HSE06 on r2SCAN geometries run on InGaZnO₄ (amorphous, quench rate = 270 K/ps), In atom (bonded to 6 O; 3.09 Å from the defect) at interstitial H (charge -1; as H on metal; nearest metals Ga at 1.6 Å, Zn at 2.3 Å, Zn at 2.5 Å, In at 3.1 Å and Ga at 3.1 Å) (remark: such values missed their lab check, which had only other elements; a learned potential made the glass; usually not the lowest form at this charge) finished: indium-115 quadrupolar coupling C_Q = 380 MHz